Simulation summary

A (110) film of AuPtFe2 (about 8 Å thick, with Ag for the outermost Au) was studied in PBEsol, where its average nearest-neighbor distance equals 2.607 Å, its thickness between the outermost atoms equals 6.086 Å and its shortest interatomic distance between a substituted site and the remainder of the film equals 2.784 Å.